| formula | system | theory | remark | E<sub>B</sub>(Ge 3d5/2) (adsorbate-free surface E<sub>vac</sub> = 0, calibrated to one experimental line) [eV] | Ge 3d5/2 core-level shift with respect to the substrate line [eV] |
|---|---|---|---|---|---|
| pristine p(2×2)-reconstructed Ge(100) with buckled dimers | surface Ge atom (bonded to 3 Ge, and to Al of the adsorbate; 0.2 Å below the adsorbate-free surface's top heavy atom) beside intact adsorbed AlEt3, coverage 0.78 per nm² | PBEsol ΔSCF on r2SCAN+rVV10 geometries | its lab check passed, but had no case like this; a 3p hole stands in for the 3d one; at best metastable, as a reacted form is lower | 33.46 | -0.36 |